Simulation summary

At the PET-MAD level, the (010) surface of SnVO4 (space group Cmmm) shows a non-dissociative H2O adsorption energy for structures optimised and evaluated with a machine-learning interatomic potential of -1.22 eV.
At the hybrid DFT (HSE06) level, monoclinic TlLiNaRbF6 (space group C2/c) shows a computed bandgap energy of 5.6 eV.
According to DFT (r2SCAN), perovskite LuNdO3 has a theoretical density of 8.52 g/cm³ and an energy relative to competing phases of 12 meV atom⁻¹.
At the DFT (r2SCAN) level, the (001) surface of ThHf2N4 (space group Cmcm) shows an E_surf of 1.7 J/m2.
At the r2SCAN+rVV10 level, orthorhombic TaBa2As3 (space group Pnma) shows an enthalpy of formation of -1.1 eV per atom.
According to DFT (r2SCAN), tetragonal Mo4Ti20N23 (space group P4/mmm) has a G of 190 GPa and a Young's modulus E of 471 GPa.
At the DFT (r2SCAN) level, the (100) face of triclinic VAl31Te18S30 (space group P1) shows an E_surf of 0.5 J/m2.
At the hybrid DFT (HSE06) level, orthorhombic ZrInCuSeS2 (space group Cmcm) shows a computed bandgap energy of 1.1 eV.
At the hybrid DFT (HSE06) level, triclinic AlNaSiTeSe3 (space group P1) shows a computed bandgap energy of 2.5 eV.
According to DFT (r2SCAN), monoclinic Cu2AgO4 (space group P2_1/c) (remark: the magnetic order is undecided) has a magnetic moment per atom of 0.1 μB/atom.
According to r2SCAN+rVV10, orthorhombic AlMgSbTe (space group Pmn2_1) (remark: or more) has a hole effective mass in the heaviest direction of 50 m_0.
According to DFT (r2SCAN), hexagonal AgMg3B4 (space group P-6m2) has a K_0 of 113 GPa.
According to DFT (r2SCAN), Ru2Al2Ge (space group I4/mmm) has a K_0 of 199 GPa.
At the DFT (r2SCAN) level, hexagonal Co5Fe3Sc4 (space group P-6m2) shows a theoretical density of 6.27 g/cm³, an energy relative to competing phases of 31 meV atom⁻¹, a cohesive energy (E_coh) of 4.72 eV per atom and a DOS(E_F) of 0.75 per eV per atom.
At the r2SCAN+rVV10 level, orthorhombic CsAsS6 (space group Pmn2_1) (spin-unpolarized) shows a theoretical density of 2.90 g/cm³ and a cohesive energy (E_coh) of 3.17 eV per atom.
According to DD-r2SCANH with spin-orbit coupling, post-titanite CaGe2O5 has a computed bandgap energy of 6.4 eV.